Simulation summary

Task: estimate the rev-vdW-DF2 result for the bond scission of adsorbed CH3C(CH3)OH that gives CH3C(CH3)O* and H* on molybdenum (110) (remark: this method missed its lab check).
Answer: transition-state energy relative to the adsorbed reactant 0.55 eV

Task: estimate the r2SCAN+rVV10//rev-vdW-DF2 result for the reaction CH3CH(CH3)CH2C(CH3)CH3* → CH3CH(CH3)CHC(CH3)CH3* + H* on Ru(0001) (remark: the same calculation in rev-vdW-DF2 missed its lab check).
Answer: transition-state energy relative to the adsorbed reactant 0.27 eV